Calculated properties

## (010) ZnHgBeTe₃ surface (Imm2), 6.4 Å thick film
HSE results
ionization potential: 5.4 eV

## MnTeMoO₆, substitutional Cl impurity at the O site (Cl_O) (3-fold site) in a sheet, 1 in every 24 substituted
GGA-PBEsol results
remark: not the ground state; doubtful
ionization potential: 5.1 eV

## MnCa₂I₆, neutral Mn-on-Ca antisite defect (Mn_Ca) in a sheet, supercell of 36 atoms
GGA-PBEsol results
ionization potential: 5.8 eV

## Pb4CdTe5 (C2/m), (100) surface, 7.7 Å film
GGA-PBEsol results
ionization potential: 4.6 eV

## CdGa2GeO6 (C2/c), (001) surface, 7.9 Å film
vdW-DF2 results
ionization potential: 7.1 eV

## (100) NbNaK₂Se₄ surface (I4̄2m), 12.0 Å thick film
LDA results
ionization potential: 5.8 eV

## (010) Al₂InAsSb₂ surface (Imm2), 19.4 Å thick film
GGA-PBEsol results
ionization potential: 4.9 eV

## (001) NbVO₄ surface (C2/m), 18.7 Å thick film
HSE results
ionization potential: 5.5 eV

## InAl4As3Sb2 (Imm2), (010) surface, 4.2 Å film
HSE results
ionization potential: 5.5 eV

## MgHg2Zn2Te5 (R3m), (11-20) surface, 4.5 Å film
GGA-PBEsol results
ionization potential: 5.4 eV

## HfO2 (C2/m), (110) surface, 8.9 Å film
LDA results
ionization potential: 7.5 eV

## InAlO3 (R3c), (11-20) surface, 7.7 Å film
HSE results
ionization potential: 7.5 eV

## ordered Hf₀.₇₅Ti₀.₂₅Se₂ (P2/m), atomically thin sheet, layer count 2
rVV10 results
ionization potential: 5.5 eV

## SrH4N2 (I41/amd), (110) surface, 7.7 Å film
rSCAN results
ionization potential: 4.6 eV

## Sn2Ge3SeTe4 (R3m), (11-20) surface, 8.7 Å film
GGA-PBEsol results
ionization potential: 4.6 eV

## (010) Sc₂Te₃ surface (C2/m), 6.1 Å thick film
GGA-PBEsol results
ionization potential: 4.7 eV